When O₆Si₂Sn [No. 5] (under uniaxial strain of +3% in the [100] direction) is calculated with rigid-ion Morse (force field), the strain energy Es is 2.098 meV atom⁻¹ and the tension-positive uniaxial stress is 1.702 GPa.
When rutile titanium dioxide (-1% biaxial strain parallel to (001)) is calculated with PET-OMat-S (machine-learned potential), the strain energy Es is 2.245 meV atom⁻¹ and the mean biaxial stress (tension positive) is -3.389 GPa.
We ran PET-OMAD-S (machine-learned potential) on BiIn3O6 [R3] (+2% uniaxial strain along [11-20]) and found that its strain energy Es is 2.468 meV atom⁻¹ and its tension-positive uniaxial stress is 2.977 GPa.
We ran LDA on AlB₅N₆ [No. 146] (under uniaxial strain of +2% in the [0001] direction) and found that its strain energy Es is 5.491 meV atom⁻¹ and its tension-positive uniaxial stress is 13.59 GPa.
We ran LDA on KLaO₆Ti₂ [No. 123] (+3% uniaxial deformation along [100], cell otherwise fixed) and found that its strain energy Es is 10.21 meV atom⁻¹ and its tension-positive uniaxial stress is 9.487 GPa.
We ran PET-OMat-S+D3(BJ) (machine-learned potential) on Al₃GaO₆ [No. 146] ([11̄00], [112̄0] shear strain component = +4.5%) and found that its strain energy Es is 8.201 meV atom⁻¹ and its tangential stress is 6.498 GPa.
When MnZn₃ [No. 123] (-0.8% biaxial strain parallel to (001)) is calculated with SevenNet-0 (machine-learned potential) (remark: doubtful), the strain energy Es is 0.367 meV atom⁻¹ and the mean biaxial stress (tension positive) is -0.541 GPa.
We ran MACE-MPA-0 (machine-learned potential) on marcasite-type iron diselenide [No. 58] (under uniaxial strain of +3% in the [001] direction) and found that its strain energy Es is 6.004 meV atom⁻¹ and its tension-positive uniaxial stress is 4.107 GPa.